Mg2SiO4 [Cmc21], Ru substituting for Si, 1 in 6 by HSE06 -> cell parameter a 2.798 Å, lattice constant b 9.422 Å, cell length c 9.431 Å, average distance from the impurity site to the 6 nearest atoms 1.977 Å, relative change in mean atomic volume 2.739 %
(100)-oriented EuLiO2 surface [No. 62], 16.9 Å film by r2SCAN -> E_vac − E_VBM 4.6 eV
Mg12InSn3 [P4/mmm], neutral Mg vacancy (site 5 of 5), 32-atom cell by HSE06 (remark: doubtful) -> near-Fermi-level density of states (DOS, window half-width ≈ 0.4 eV) 0.309 states/eV per atom
Ac4K3CsCl16 [No. 166] by r2SCAN -> excess enthalpy over a mechanical mixture of Fd-3m KAcCl4 and Fd-3m CsAcCl4 -0.206 meV per atom
Cu5Co3Ru2 [No. 187], Pt-for-Ru substitution (Pt_Ru), 16.7% Pt by PBEsol -> cell parameter a 2.571 Å, cell length c 20.37 Å, average distance from the impurity site to the 12 nearest atoms 2.564 Å, relative change in mean atomic volume 0.913 %
Ta4Mo3 [R-3m], Ti substituting for Ta (site 1 of 2), 1 in 16 by OFR2 (remark: doubtful: it includes the strain energy of another functional's geometry) -> substitution energy 0.2 eV
NiPtSr2O6 [No. 148], neutral Sr vacancy (V_Sr), 40-atom cell, from the pure elements by r2SCAN -> E_f 8.9 eV
(001)-oriented ordered Sn0.5Ge0.5O2 surface [No. 12], 14.8 Å film by r²SCAN+D3(BJ) -> electron affinity χ 5.6 eV